First-principles data

* S1 Zn1 in P6$_{3}$/mmc: DFT-PBEsol theoretical bandgap 0.27 eV [observed: S1 Zn1 (phase not stated): band gap = 3.67 eV]
* Ge1 Mg4 O8 Si1 in P3m1, (10$\bar{1}$0) biaxial strain, ε$_{∥}$ = +2.25%, ε$_{⊥}$ = 0: DFT-PBEsol theoretical bandgap 3.62 eV
* Ge2 Ta1 Zr1 in Pmmm: DFT (LDA) theoretical bandgap 0.00 eV
* marcasite-type RuAs$_{2}$: GW (G0W0@PBE) theoretical bandgap 0.81 eV [observed: optical gap = 0.8 eV (powder, 295 K, approximate, diffuse reflectance)]
* ordered InSe$_{0.25}$S$_{0.75}$ in P$\bar{3}$m1, (0001) plane strained biaxially by +2%: PBE+D3(BJ) theoretical bandgap 0.33 eV
* As3 Ga1 P1 Sb3 in Pmm2: DFT (LDA) theoretical bandgap 0.00 eV
* pilsenite (Bi$_{4}$Te$_{3}$): DFT-PBEsol theoretical bandgap 0.00 eV
* Hf1 S6 Sn2 in P$\bar{3}$m1: GW (G0W0@PBE) theoretical bandgap 1.82 eV
* Ge1 O2 in C222$_{1}$, (001) plane strained biaxially by +2%: DFT-r2SCAN theoretical bandgap 4.11 eV [observed: unstrained Ge1 O2 (rutile, P42/mnm): band gap = 4.68 eV]
* In3GaTe2Se2 in F222, -0.75% biaxial strain in the (010) plane: optB88-vdW (remark: doubtful: the gap is so narrow that the bands may be crossed or inverted) theoretical bandgap 0.07 eV
* In8 S2 Se3 Te3 in P3m1, -2.4% uniaxial deformation along [1$\bar{1}$00]: HSE06@PBE theoretical bandgap 0.74 eV
* ordered Ga$_{0.5}$Al$_{0.5}$N in R$\bar{3}$m: GW (G0W0@PBE) theoretical bandgap 3.67 eV